HSE06 gives the gallium-vacancy pair (Ga_Al–V_Al) in θ-aluminium oxide (C2/m) (charge -2, spin 1/2, on the Al site with 4 O at a mean 1.77 Å and the Al site with 4 O at a mean 1.77 Å, about C1 symmetry, nucleus: Ga with 4 O at 1.82 to 1.88 Å, part of the defect, 6.04 Å from the atom with the most spin) (remark: the isotropic part lacks core polarization) an isotropic hf interaction constant a of ⁶⁹Ga of -0.01 MHz and an anisotropic part (A∥ − a_iso)/2 of the ⁶⁹Ga hyperfine interaction of 0.07 MHz.
HSE06 gives Hg on Ga's site in wurtzite GaN (P63mc) (charge 0, spin 1/2, about Cs symmetry, nucleus: Ga with 4 N at 1.92 to 1.95 Å, 4.79 Å from the atom with the most spin, mean of 2 alike) (remark: the isotropic part lacks core polarization) an isotropic hf interaction constant a of ⁶⁹Ga of -9.84 MHz and an anisotropic part (A∥ − a_iso)/2 of the ⁶⁹Ga hyperfine interaction of 0.75 MHz.
HSE06 predicts that the beryllium-hydrogen pair (Be_Ga–Hᵢ) in β-gallia (charge +1, spin 1/2, on the Ga site with 4 O at a mean 1.84 Å, about C1 symmetry, nucleus: Ga with 4 O at 1.83 to 1.87 Å, 3.23 Å from the atom with the most spin) (remark: the isotropic part lacks core polarization) has an isotropic hf interaction constant a of ⁶⁹Ga of -26.1 MHz and an anisotropic part (A∥ − a_iso)/2 of the ⁶⁹Ga hyperfine interaction of 0.55 MHz.
PBEsol on HSE06 geometries predicts that the boron-gallium pair (B_Mg–Ga_Mg) in B1 magnesium monoxide (charge +1, spin 1/2, about Cs symmetry, nucleus: Ga with 6 O at 1.96 to 2.13 Å, part of the defect, 3.47 Å from the atom with the most spin) (remark: this charge is never the stable one; the isotropic part lacks core polarization) has an isotropic hf interaction constant a of ⁶⁹Ga of 102 MHz and an anisotropic part (A∥ − a_iso)/2 of the ⁶⁹Ga hyperfine interaction of 0.30 MHz.
DD-PBE0 on HSE06 geometries gives the selenium-hydrogen pair (Se_As–Hᵢ) in cubic gallium monoarsenide (charge +1, spin 1/2, about C3v symmetry, nucleus: Ga with 4 As at 2.44 to 2.45 Å, 5.86 Å from the atom with the most spin, mean of 3 alike) (remark: this charge is never the stable one; the isotropic part lacks core polarization) an isotropic hf interaction constant a of ⁶⁹Ga of 30.7 MHz and an anisotropic part (A∥ − a_iso)/2 of the ⁶⁹Ga hyperfine interaction of 2.12 MHz.
HSE06 predicts that the gallium-nitrogen pair (Ga_Al–Nᵢ) in wurtzite aluminium nitride (P6₃mc) (charge +2, spin 1/2, about C1 symmetry, nucleus: Ga with 3 N at 1.86 to 1.87 Å, part of the defect, 2.44 Å from the atom with the most spin) (remark: the isotropic part lacks core polarization) has an isotropic hf interaction constant a of ⁶⁹Ga of 1.18 MHz and an anisotropic part (A∥ − a_iso)/2 of the ⁶⁹Ga hyperfine interaction of 0.24 MHz.
DD-PBE0 on HSE06 geometries predicts that the nitrogen-nitrogen pair (N_O–N_O) in indium gallium zinc oxide (P2/m) (Ga and Zn ordered in rows, charge +2, spin 1, on the O site with 2 Ga and 2 Zn at a mean 1.99 Å and the O site with 3 In and 1 Zn at a mean 2.12 Å, about C1 symmetry, nucleus: Ga with 4 O at 1.87 to 2.13 Å and 1 N at 2.00 Å, 2.81 Å from the atom with the most spin) (remark: the ground state is unsure; the isotropic part lacks core polarization) has an isotropic hf interaction constant a of ⁶⁹Ga of 202 MHz and an anisotropic part (A∥ − a_iso)/2 of the ⁶⁹Ga hyperfine interaction of 11.8 MHz.
PBEsol on HSE06 geometries predicts that Ga on In's site next to N on O's site in bixbyite In2O3 (Ia-3) (charge +3, spin 1, on the In site with 6 O at a mean 2.19 Å, about C1 symmetry, nucleus: Ga with 4 O at 1.89 to 1.97 Å and 1 N at 2.06 Å, part of the defect, 2.06 Å from the atom with the most spin) (remark: the ground state is unsure; the isotropic part lacks core polarization) has an isotropic hf interaction constant a of ⁶⁹Ga of 85.2 MHz and an anisotropic part (A∥ − a_iso)/2 of the ⁶⁹Ga hyperfine interaction of 13.5 MHz.
DD-PBE0 on HSE06 geometries gives the cadmium-vacancy pair (Cd_Ga–V_P) in zinc-blende gallium monophosphide (F4̄3m) (charge +1, spin 1/2, about Cs symmetry, nucleus: Ga with 3 P at 2.31 to 2.32 Å, 4.3 Å from the atom with the most spin) (remark: this charge is never the stable one; the isotropic part lacks core polarization) an isotropic hf interaction constant a of ⁶⁹Ga of 27.8 MHz and an anisotropic part (A∥ − a_iso)/2 of the ⁶⁹Ga hyperfine interaction of 24.4 MHz.